DFT results

Within PBEsol, Ti3GeO8 [P2] is found to have a hole mass (harmonic mean over directions) of 1.728 m_e.
Within HSE06@PBE, a 2D sheet of GaSbSeTe2 is found to have a theoretical smallest direct gap of 1.360 eV.
GeSi2 [Imma] was studied in LDA (remark: without LO-TO splitting), where its highest zone-center phonon frequency equals 506 cm⁻¹.
NbCo2Pt [P4/mmm] (-1% uniaxial strain parallel to [110]) was studied in PBEsol, where its theoretical band gap equals 0.0 eV.
Within PBE, Nb4VSi [P4/mcc] is found to have a density of 7.363 g/cm³, a mean distance to the nearest neighbour of 2.643 Å, a lattice constant a of 6.280 Å, a lattice constant c of 5.154 Å and a mean distance from the V site to its 10 nearest neighbours of 2.682 Å.
Within PET-MAD-S 1.6 (machine-learned potential), K2NiF4-type Sr2ZrO4 (pressure: 12 GPa) is found to have a volume of 14 Å³ per atom.
SnGe2Te3 [I4/mmm] (pressure: 4.5 GPa) was studied in PET-OMat-S (machine-learned potential), where its volume equals 27 Å³ per atom.
In12P6As3BiSb2 [P1] was studied in PBE, where its volume equals 30 Å³ per atom.